DFT results

According to TM, ZnAg2Au (space group I-4m2) has a density of states within about 0.2 eV of the Fermi level of 0.277 states/eV per atom and a mean Fermi velocity of 12.79 10⁵ m/s.
At the DFT (r2SCAN) level, Ir2TaScCa (space group I-4m2) shows a resistivity from phonons at 300 K (in the basal plane) of 63.44 μΩ cm, a resistivity from phonons at 300 K (along c) of 46.37 μΩ cm, an electron-phonon coupling constant λ of 0.392 and an electrons' mean free path at 300 K of 4.720 nm.
At the PET-OMat-S (machine-learned potential) level, Ca2MoInN (space group P4/mmm) shows a bulk modulus of 74 GPa.
At the DFT-PBEsol level, W2IrRh (space group Cmmm) shows a phonon-limited resistivity at 300 K of 7.2 μΩ cm.
According to DFT (LDA), Al4GaPN4 (space group P1) (remark: doubtful: it includes the strain energy of another functional's geometry) has an energy of mixing from GaAl4P5 and GaAl4N5 in the I-4 structure of 131.5 meV/atom.
At the r2SCAN+D3(BJ) level, SnBa2O4 (space group Pbam) (remark: doubtful: it includes the strain energy of another functional's geometry) shows an energy of formation of -2.52 eV/atom.
According to r2SCAN+D3(BJ)-ATM+SOC, CaCs2Cl2I2 (space group I4/mmm) has an energy of formation of -2.35 eV/atom.
At the hybrid DFT (HSE06) level, Hg2Cd3S5 (space group R3m) shows a calculated band gap of 1.23 eV.
According to DFT (r2SCAN), TeSe3O (space group P1) has a volume of 27.7 Å³/atom.
At the DFT (r2SCAN) level, ordered Mg0.5Cd0.5 (space group P4/mmm) (on the lattice of PdCd) (remark: doubtful) shows a mean Fermi velocity of 12.67 10⁵ m/s.
According to DFT (r2SCAN), PbMg3Se4 (space group I-42m) (remark: doubtful) has a mean electron mass of 0.52 m_e.
At the hybrid DFT (HSE06) level, W5Ag (space group Cmmm) shows a bulk modulus of 282 GPa.
According to EAM (force field), Cu5Ta (space group P-62m) has a volume of 12.4 Å³/atom.
At the DFT-PBEsol level, Y3LaSb2Se2 (space group Pm) shows a bulk modulus of 72 GPa.
At the DFT (r2SCAN) level, Ti2PbSnO6 (space group P4mm) shows a density of 6.447 g/cm³, a mean distance to the nearest neighbour of 1.963 Å and a lattice constant a of 3.818 Å.
At the HSE06+BSE level, LuNaTe2 (space group R-3m) (remark: doubtful) shows a binding energy of the lowest direct exciton of 0.390 eV, an energy of the lowest bright exciton of 2.741 eV and a refractive index at 589 nm with excitons of 3.287.